DFT results

* monoclinic Ca2FeSbO6 (#11), under 4.5 GPa pressure: PBE (remark: not the ground state) density of states within about 0.4 eV of the Fermi level 0.205 states/eV per atom, spin polarisation near the Fermi level -51.75 %, largest spin moment on one atom 3.630 μB